With GGA-PBEsol, we obtain for Zr3Si2 [P4/mbm] a modulus of rigidity (G) of 94 GPa and an elastic modulus (E) of 230 GPa. With r²SCAN, we obtain for a (001) slab of sodium zinc antimonide (NaZnSb) [P4/nmm] a surface formation energy of 0.22 J/m^2. With r²SCAN+U, we obtain for NiV3O8 [P1] (remark: the magnetic order is undecided) a maximum local magnetic moment of 1.66 Bohr magnetons, a spontaneous magnetization of 0.26 T and an energetic preference for ferromagnetism over the lowest-lying alternative ordering of 0.0 meV per magnetic atom. With GGA-PBEsol, we obtain for Sc2TiNbCN3 [P63mc] a ρ$_{calc}$ of 5.61 g cm⁻³, an energy relative to competing phases of -8 meV/atom and a N(E$_F$) of 0.05 per eV per atom. Calculations on the (221) surface of MnBe3 [Pm-3m] with GGA-PBEsol yield a work function φ of 4.81 eV. Calculations on iron aluminum fluoride (FeAlF$_5$) [C2/c] (temperature: 300) with Boltzmann equation in PET-OMat, on a structure that the potential relaxed and DFT didn't yield a mean lattice thermal conductivity κ$_L$ at 300 K (BTE, machine learning potential) of 3.66 W/(m·K), a MLIP-BTE lattice thermal conductivity κ$_L$ in the best-conducting direction at 300 K of 4.92 W/(m·K), a LTC in the most thermally resistive direction at 300 K from the phonon Boltzmann equation with MLIP force constants of 2.42 W/(m·K), a MLIP-based Boltzmann-transport lattice thermal conductivity anisotropy (highest/lowest direction) at 300 K of 2.04, an orientation-averaged phonon thermal conductivity at 300 K excluding phonon-isotope scattering (BTE with MLIP force constants) of 3.66 W/(m·K) and a mean ratio of phonon linewidth to phonon frequency at 300 K from the Boltzmann equation with MLIP force constants of 4.78 %. With r²SCAN+rVV10, we obtain for NbVTe2Cl6O2F8 [Pm] a bulk modulus of 24 GPa. Calculations on niobium vanadium oxide (Nb$_2$VO$_4$) [Pnnm] with r²SCAN+U yield a ρ$_{calc}$ of 6.19 g cm⁻³ and an energy relative to competing phases of -17 meV/atom. With r²SCAN, we obtain for barium gold oxide (BaAu$_2$O$_2$) [I4$_1$/amd] an E$_f$ of -1.27 eV/atom. With r²SCAN, from the optical spectrum, we obtain for barium bismuth indium oxide (Ba$_7$Bi$_6$InO$_{21}$) [R$\bar{3}$] a free-carrier plasma energy of 2.75 eV. With r²SCAN, we obtain for palladium sulfide (Pd$_3$S$_2$) [R32] an average volume per atom of 17.2 Å³/atom. With r²SCAN, we obtain for the (100) surface of CaRuO3 [Pnma] a surface formation energy of 1.43 J/m^2.